First-principles data

Calculations on Rh₄Pt₅Zn [P4/mmm, #123] with r²SCAN yield a reflectivity at 450 nm of 71 %, a reflectivity at 550 nm of 75 %, a reflectivity at 633 nm of 76 % and a reflectivity at 650 nm of 77 %.
With r²SCAN, we obtain for La₂Co₃RuP₄ [P-4m2, #115] a reflectivity at 450 nm of 42 %, a reflectivity at 550 nm of 50 %, a reflectivity at 633 nm of 52 % and a reflectivity at 650 nm of 53 %.
With r²SCAN, we obtain for Sr₂Au₇Zn [P-4m2, #115] a reflectivity at 450 nm of 44 %, a reflectivity at 550 nm of 53 %, a reflectivity at 633 nm of 67 % and a reflectivity at 650 nm of 67 %.
Calculations on Ca₂Ni₃AlSi₄ [P-4m2, #115] with r²SCAN yield a reflectivity at 450 nm of 38 %, a reflectivity at 550 nm of 43 %, a reflectivity at 633 nm of 50 % and a reflectivity at 650 nm of 52 %.
With r²SCAN, we obtain for Ba₆IrPt₂ [R-3, #148] a reflectivity at 450 nm of 28 %, a reflectivity at 550 nm of 36 %, a reflectivity at 633 nm of 42 % and a reflectivity at 650 nm of 43 %.
With r²SCAN, we obtain for CaYCu [I4mm, #107] a reflectivity at 450 nm of 46 %, a reflectivity at 550 nm of 59 %, a reflectivity at 633 nm of 60 % and a reflectivity at 650 nm of 61 %.
Calculations on Ce₂OsN₃ [Immm, #71] with r²SCAN yield a reflectivity at 450 nm of 30 %, a reflectivity at 550 nm of 49 %, a reflectivity at 633 nm of 59 % and a reflectivity at 650 nm of 60 %.
With r²SCAN, we obtain for ScGa₃ [P6₃/mmc, #194] a reflectivity at 450 nm of 64 %, a reflectivity at 550 nm of 67 %, a reflectivity at 633 nm of 62 % and a reflectivity at 650 nm of 62 %.
Calculations on Sr₂Pd₁₂Si₇ [P-6, #174] with r²SCAN yield a reflectivity at 450 nm of 48 %, a reflectivity at 550 nm of 53 %, a reflectivity at 633 nm of 60 % and a reflectivity at 650 nm of 61 %.
Calculations on TaNb3Mn4 [P4/mmm] with r²SCAN yield a reflectivity at 450 nm of 62 %, a reflectivity at 550 nm of 63 %, a reflectivity at 633 nm of 62 % and a reflectivity at 650 nm of 61 %.
With r²SCAN, we obtain for Y₃Cu₂Ag₄ [C2/m, #12] a reflectivity at 450 nm of 41 %, a reflectivity at 550 nm of 67 %, a reflectivity at 633 nm of 74 % and a reflectivity at 650 nm of 74 %.
With r²SCAN, we obtain for Ir₂CuGa [Fm-3m, #225] a reflectivity at 450 nm of 48 %, a reflectivity at 550 nm of 47 %, a reflectivity at 633 nm of 47 % and a reflectivity at 650 nm of 47 %.